| formula | symmetry | functional | softest optical mode frequency at q = 0 (negative if unstable) [cm⁻¹] |
|---|---|---|---|
| tetragonal BaCuOF | P4/nmm | SevenNet-0 (machine-learned potential) | -147.9 |